Relaxed structures from a DFT study of gaseous PtCp2; name: bis(cyclopentadienyl)platinum

They can include metastable forms and fragments. An ion may have rearranged or come apart. Learned potentials proposed many of the starting structures.

The neutral form of PtCp2 (10 C, 10 H and 1 Pt atoms, singlet), relaxed in ωB97X-D3(BJ):
21
pbc="F F F"
Pt 0 0 0
C -0.102 1.857 1.025
C 0.603 0.98 1.911
C 2.03 1.03 1.551
C 2.143 1.692 0.362
C 0.792 2.084 -0.071
H -1.12 2.229 1.136
H 0.216 0.611 2.861
H 2.828 0.526 2.099
H 3.049 1.822 -0.232
H 0.577 2.723 -0.928
C -2.028 -1.029 -1.554
C -2.145 -1.689 -0.364
C -0.794 -2.083 0.072
C 0.101 -1.859 -1.023
C -0.601 -0.982 -1.911
H -2.824 -0.523 -2.102
H -3.052 -1.818 0.228
H -0.582 -2.721 0.931
H 1.12 -2.233 -1.131
H -0.212 -0.616 -2.861

The cation of PtCp2 (10 C, 10 H and 1 Pt atoms, charge +1, doublet), relaxed in ωB97X-D3(BJ):
21
pbc="F F F"
Pt -0.001 0.001 0
C -0.263 1.99 1.092
C 0.383 1.03 1.927
C 1.695 0.745 1.373
C 1.799 1.429 0.149
C 0.556 2.148 -0.065
H -1.243 2.437 1.258
H 0.008 0.657 2.88
H 2.44 0.083 1.813
H 2.642 1.399 -0.542
H 0.338 2.789 -0.92
C -1.671 -0.739 -1.402
C -1.818 -1.408 -0.174
C -0.589 -2.136 0.082
C 0.261 -2.007 -1.058
C -0.352 -1.051 -1.922
H -2.396 -0.073 -1.869
H -2.679 -1.361 0.493
H -0.4 -2.768 0.95
H 1.239 -2.468 -1.192
H 0.051 -0.696 -2.871

The anion of PtCp2 (10 C, 10 H and 1 Pt atoms, charge -1, doublet), relaxed in ωB97X-D3(BJ):
21
pbc="F F F"
Pt -0.01 0.01 0.009
C 0.392 2.093 0.403
C 0.25 2.007 1.83
C 1.457 1.502 2.374
C 2.335 1.212 1.319
C 1.684 1.533 0.08
H -0.23 2.699 -0.261
H -0.632 2.319 2.393
H 1.631 1.278 3.43
H 3.323 0.752 1.41
H 2.184 1.609 -0.888
C -1.907 -1.364 -2.148
C -2.301 -1.314 -0.791
C -1.214 -1.788 0.021
C -0.113 -2.06 -0.875
C -0.58 -1.815 -2.212
H -2.503 -1.01 -2.995
H -3.272 -0.985 -0.411
H -1.305 -2.143 1.051
H 0.785 -2.628 -0.623
H 0.027 -1.907 -3.116
